Simulation summary

α-quartz silica, Hf(Si)–Hf(Si) complex, charge +1, spin 1/2, about C1 symmetry, nucleus: Hf with 4 O at 1.90 to 2.08 Å, part of the defect, 2.08 Å from the atom with the most spin by HSE (remark: the isotropic part lacks core polarization) => smallest-magnitude principal value of the ¹⁷⁷Hf hyperfine tensor -17.1 MHz, principal component of A(¹⁷⁷Hf) with the second-largest magnitude -28.9 MHz, largest-magnitude principal value of the ¹⁷⁷Hf hyperfine tensor -30.5 MHz
nitrogen vacancy near the Al₂O₃/Al₀.₂₅Ga₀.₇₅N(0001) interface, d = 4.0 Å into Al₀.₂₅Ga₀.₇₅N, interface 1: Ga-polar Al₀.₂₅Ga₀.₇₅N(0001)/Al₂O₃ by HISS (remark: one site in one model; a metastable level in HSE06; the same calculation in HSE06 missed its lab check) => thermodynamic charge transition level ε(+3/+2) referenced to the Al₀.₂₅Ga₀.₇₅N valence band maximum 1.04 eV, thermodynamic charge transition level ε(+2/+1) referenced to the Al₀.₂₅Ga₀.₇₅N valence band maximum 1.05 eV
AlI₂* + CuCl* → AlClI₂* + Cu* over Al/Cu-terminated η2-CuAl(001), axes labelled so that b < c < a by optB88-vdW//rev-vdW-DF2 (remark: this method puts whole depositions too far uphill) => ΔEr (each adsorbed species calculated separately) 0.08 eV
Ni-decorated (10-13)[1-210] symmetric tilt grain boundary in hcp Ru, substitutional solute on the Ru site, 4.5 atoms nm⁻² by PBEsol + Landauer transport (remark: the same calculation in r2SCAN missed its lab check on pure metals' clean boundaries; may not be converged) => added area-specific resistance vs. the undoped boundary 0.103 fΩ m², ASR (area-specific resistance) 0.423 fΩ m², mean electron reflectivity 42.5 %, Landauer–Büttiker conductance per unit area 1.005 ×10¹⁵ S/m²
cuprite (cuprous oxide), Na(Cu)–Mg(Cu) complex, charge state +1 by r²SCAN (remark: such values missed their lab check, which had only other elements) => average change in copper 2p binding energy from its perfect-crystal value for 2 atoms 5.3 Å from the defect center (initial-state approximation) 0.51 eV, average change in copper 2p binding energy from its perfect-crystal value for 2 atoms 5.8 Å from the defect center (initial-state approximation) 0.54 eV, ΔEB(Cu 2p) w.r.t. perfect bulk (initial-state approx., 1 atom, 6.5 Å from defect center) 0.73 eV
amorphous In-Zn oxide (In:Zn = 1:3), O atom (bonded to 4 Zn; 3.91 Å from the defect) at an O vacancy (charge 0; the missing O was bonded to 4 Zn; nearest metals Zn at 1.6 Å, Zn at 1.8 Å, Zn at 1.9 Å, Zn at 2.1 Å and Zn at 3.5 Å) by LAK on r2SCAN geometries (remark: such values missed their lab check; a learned potential made the glass) => NQCC C_Q for ¹⁷O -1.77 MHz
SiH₂Cl–H bond-breaking step SiH₃Cl* → SiH₂Cl* + H* on Si-terminated NiSi₂(111) with 1.7 PF₃ nm⁻² preadsorbed, A = 1.15 nm² by RPBE//rev-vdW-DF2 (remark: an adsorbed state may be short-lived) => reverse barrier referenced to the products adsorbed separately 1.54 eV
SiH₃* on Si-terminated tetragonal WSi₂(112) precovered with 14.5 Si*/nm², A = 1.24 nm² by rev-vdW-DF2 (remark: this method missed its lab check on clean surfaces; the surface itself rearranges; the search may have missed a lower arrangement of the layer) => E_form using SiH₄ gas and H₂ gas as references -1.06 eV
Rh-on-Rh(211) thermal ALD, MeCpRh(CHD) pulse then CH₃OH pulse, doses: 10 Pa for 2 s then 100 Pa for 10 s, with 5 s purges, chd: 1,3-cyclohexadiene by a mean-field microkinetic model on RPBE//rev-vdW-DF2 (worse than guessing on published processes) (remark: this model missed its lab check; every site acts as a step edge in the model; the precursor already loosens a ligand as it lands; the model has no sink for the precursor's carbon, so any that stays limits growth; unlimited, CVD-like growth from an endless supply of gas, with solid C favoured) => net GPC (Rh, 100 °C) 0.40 atoms/nm², net GPC (Rh, 200 °C) 0.30 atoms/nm², net GPC (Rh, 300 °C) 0.29 atoms/nm², net GPC (Rh, 400 °C) 0.30 atoms/nm²
As vacancy near the heterointerface of Al₀.₂₅Ga₀.₇₅As grown pseudomorphically on GaAs(001), distance from interface 1 into GaAs = 3.5 Å, 4 bonds to Ga by TASK (remark: one site in one model; shallow levels aren't counted; the defect moves or rebonds away from this site) => lowest-energy charge state with the Fermi level at the GaAs valence band edge 1 e, q (EF at GaAs CBM) -3 e
Be+Ti co-substituted AlN in the zinc blende structure (cation site fractions: Be 16.7%, Ti 16.7%), cell and ions relaxed to zero stress, single Al₃₂Be₈Ti₈N₄₈ SQS cell by r2SCAN+rVV10 (remark: the same calculation in HSE06 missed its lab check) => calculated band gap (counting any defect levels) 2.56 eV
clean diamond(100)-(2×1) surface with symmetric dimers, C atom (in C5H7O2; bonded to 3 H and C; one of 2 alike) of reacted acetylacetone (enol) (split into C5H7O2 (on C) and H (on C)), at a coverage of 0.99/nm² by r2SCAN ΔSCF on r2SCAN+rVV10 geometries (remark: not checked against measurements; other products may be lower) => core-level shift of C 1s with respect to the C bonded to 3 H and C in gaseous acetylacetone, averaged over 2 such atoms -0.94 eV, initial-state part of the C 1s shift (relative to C bonded to 3 H and C in gaseous Hacac, a mean over 2 such atoms) 0.59 eV, final-state (screening) part of the C 1s shift (relative to C bonded to 3 H and C in gaseous Hacac, a mean over 2 such atoms) -1.53 eV
wurtzite Al₀.₇₅Sc₀.₂₅N co-doped with Mg (2.08% of cation sites) and Si (2.08% of cation sites), no applied stress, one quasirandom Al₃₄Sc₁₂SiMgN₄₈ supercell, single-domain homogeneous reversal by way of the h-BN-type structure by GGA-PBEsol (remark: not checked against measurements) => ΔEsw (switching barrier) 89.2 meV per formula unit, ΔE between final and initial polarization states, E_final − E_initial, with dopants kept on their original sites 7.1 meV per formula unit, Ps = ΔP/2 along the c axis 116.4 μC/cm2
the reaction RhF6* → RhF5* + F* on Si-terminated MnP-type RhSi(011) (axes b < a < c) precovered with 7.6 Cl per nm², 1.58 nm² cell by rev-vdW-DF2 (remark: the layer rearranges into a higher form than its reference, and a lower one may exist) => r(Rh···F) of the scissile bond in the transition structure 2.65 Å, magnitude of the imaginary vibrational wavenumber at the saddle point, slab kept rigid 50 cm⁻¹, q_ads(TS), net Bader charge -2.14 e, ZPE correction to the forward barrier -0.02 eV
rhodium aluminide (RhAl) (Pm-3m), Au(Rh), chemical potentials bounded by the elemental phases or spontaneous vacancy formation, competing compounds not considered by PBEsol on r2SCAN geometries (remark: not checked against measurements) => solution energy of Au under Rh-rich conditions, relative to bulk Au 2.27 eV, solution energy of Au under Al-rich conditions, relative to bulk Au 0.33 eV
oxygen vacancy with N added, close to the interface between Al₂O₃ and As-terminated In₀.₅Ga₀.₅As(001), a-Al₂O₃ region, 1.0 Å from interface 1 (top face of As-terminated In₀.₅Ga₀.₅As(001) facing Al₂O₃) by r²SCAN (remark: one site in one model; includes a wider rearrangement of the stack; not checked against measurements) => N binding energy at fixed charge state q = 0 (free-atom reference, positive = bound) 5.39 eV, Eb vs. free N atom (EF = EV of In₀.₅Ga₀.₅As, positive when bound) 5.97 eV, binding energy with respect to free atomic nitrogen for a mid-gap Fermi level in In₀.₅Ga₀.₅As (positive means favourable) 6.06 eV, energy cost of removing the bound N as a free atom with EF at the conduction band edge of In₀.₅Ga₀.₅As 6.16 eV
amorphous InGaZnO4 (cooled at 3 K/ps), O atom (bonded to 1 Ga and 3 Zn; 4.00 Å from the defect) at an O vacancy (charge 0; the missing O was bonded to 2 In and 2 Zn; nearest metals In at 1.9 Å, In at 1.9 Å, Zn at 2.2 Å, Zn at 2.3 Å and Ga at 3.4 Å) by HSE06 on r2SCAN geometries (remark: such values missed their lab check; a learned potential made the glass) => NQCC C_Q for ¹⁷O 3.15 MHz
Si vacancy near the SiO₂/Si(001) interface (model 3), in Si, 3.4 Å from interface 1, site coordinated by 4 Si, EF at the Si VBM, chemical potential referenced to Si by r²SCAN (remark: one site in one model; includes a wider rearrangement of the stack; not checked against measurements) => E_form(q = -1) 4.09 eV, E_form(q = -2) 5.13 eV
interstitial F in amorphous In-Ga-Zn oxide (In:Ga:Zn = 3:1:1) by HISS (remark: a learned potential made the glass; not checked against measurements; a lower hop is often missed; one hop doesn't show how mobile it is) => σ_site of the lowest single-jump barrier for F migration, charge -1 0.33 eV
zincblende gallium arsenide (F-43m), Hf(Ga), charge 0, spin 1/2, about D2 symmetry, nucleus: Ga with 4 As at 2.45 to 2.46 Å, 4.04 Å from the atom with the most spin, mean of 4 alike by HSE (remark: the isotropic part lacks core polarization) => isotropic hf interaction constant a of ⁶⁹Ga 106 MHz, ⁶⁹Ga anisotropic hyperfine parameter b (A∥ = a + 2b) 1.87 MHz
gas-phase dissociative electron attachment e⁻ + BMe2(NC4H8) → BMe(NC4H8)⁻ + CH3, ligand: pyrrolidino by ωB97M-V//ωB97X-D3(BJ) (remark: not checked against measurements) => thermochemical threshold at 0 K 4.55 eV
Si vacancy near the Al₂O₃/Si(001) interface, 4.6 Å into the silicon beneath its Al₂O₃-covered top (001) surface (interface 1), position bonded to 4 Si by HISS (remark: one site in one model; the defect moves or rebonds away from this site; a nearby site is lower; a lower state of another sort isn't counted; includes a wider rearrangement of the stack; not converged with the cell's size; the same calculation in HSE06 missed its lab check) => thermodynamic transition level ε(0/-2) relative to the Si valence band maximum 1.02 eV
H:3C-SiC(001) (2×1 reconstruction), reaction H* + H* → H2(g) (recombinative desorption) at the two atoms of one dimer (Si-H and Si-H), surface supercell of 1.52 nm² by rev-vdW-DF2//r2SCAN+rVV10 (remark: r2SCAN+rVV10 missed its lab check on barriers; a higher saddle may lie on the way; other bonds change too) => forward reaction barrier, Ea,fwd 3.31 eV, reverse barrier height with respect to the products in their adsorbed state 0.51 eV
amorphous ternary oxide containing indium and gallium in a mole ratio of 3 to 1, 18 Ga atoms, sample 7, generated by quenching, no defect introduced by LAK on r2SCAN geometries (remark: such values missed their lab check; a learned potential made the glass) => mean abs(C_Q) of Ga-71 over all sites 16.4 MHz, mean absolute ⁷¹Ga C_Q of the 10 GaO4 sites 14.4 MHz, mean absolute ⁷¹Ga C_Q of the 6 GaO5 sites 20.6 MHz
monoclinic HfO2 (P21/c), Si on Hf's site next to W on Hf's site, net spin 1 μB at charge -1 and 2 μB at charge -2, in a metastable form at charge -2 by DD-r2SCAN + one-dimensional multiphonon theory with HSE06 coupling (remark: may be a broken-symmetry spin state; such values missed their lab check badly, and real capture can be far faster) => direct MPE electron capture cross section at 300 K (initial charge -1) 1.9e-16 cm²
amorphous In-Ga oxide (In:Ga = 1:1), O atom (bonded to 1 In and 2 Ga; 3.08 Å from the defect) at an O vacancy (charge 0; the missing O was bonded to 2 In and 2 Ga; nearest metals Ga at 1.3 Å, In at 1.9 Å, In at 2.2 Å, Ga at 2.6 Å and Ga at 3.6 Å) by LAK on r2SCAN geometries (remark: such values missed their lab check; a learned potential made the glass) => NQCC C_Q for ¹⁷O 5.85 MHz
monoclinic Hf₀.₅Zr₀.₅O₂ (P21/c) alloyed with Ce at 12.5% of the metal sites, on a (111) polar-phase template at +2% epitaxial strain, in its own energetically favored orientation, one Hf₁₄Zr₁₄Ce₄O₆₄ quasirandom configuration by r²SCAN (remark: not checked against measurements) => total energy relative to the ferroelectric orthorhombic (Pca2_1) film 2.5 meV per formula unit
Ir(111), with a quarter layer of O in fcc hollows (2×2), Cl atom (bonded to Si) of intact adsorbed SiCl2, coverage 0.98 per nm² by r2SCAN ΔSCF on r2SCAN+rVV10 geometries (remark: its lab check passed, but had no case like this; a bond of the surface opens) => Cl 2p3/2 core-level binding energy (CLBE, Fermi-level reference, aligned to one measured peak) 198.78 eV
a-Zn₂SiO₄, reaction Si-O + CH3OH → Si-OCH3 + H-O of one molecule with one Si-O bond, at a representative 1.65 Å Si–O bond, with the attacked Si coordinated by 4 O, and the leaving O by 1 Si and 2 Zn at 90° and 161° to that bond by transition-state theory on r2SCAN+rVV10 (remark: not checked against measurements; a learned potential made the glass; other bonds change too; may be several orders of magnitude too high; the search is unsure in glasses with a metal; includes the molecule's move from another atom, where it may react more easily; the attacked bond doesn't fully break; no tunnelling or back reaction) => decadic logarithm of the rate coefficient in s⁻¹ for a molecule in the site neighbouring the bond at 25 °C -1.3
cubic boron nitride, Hᵢ–V(B) complex, charge -1, C1 but nearly C3v symmetry, local vibrational mode: the 2nd highest of 2, a bend or wag of H across its bond to N by r²SCAN (remark: may lie within the host's longitudinal optical band) => harmonic wavenumber ν̃ 1357 cm⁻¹
amorphous Ga₂O₃, O atom (bonded to 3 Ga; 2.90 Å from the defect) at an O vacancy (charge 0; the missing O was bonded to 3 Ga; nearest metals Ga at 1.4 Å, Ga at 1.7 Å, Ga at 2.3 Å, Ga at 3.0 Å and Ga at 3.6 Å) by LAK on r2SCAN geometries (remark: such values missed their lab check; a learned potential made the glass) => NQCC C_Q for ¹⁷O 4.95 MHz
InMe3 adsorbed on a free monolayer of MoSe2, associative (non-dissociative) adsorption at 0.66 nm⁻² by r2SCAN+rVV10 (remark: not checked against measurements) => energy of adsorption, negative when adsorption is favorable -0.57 eV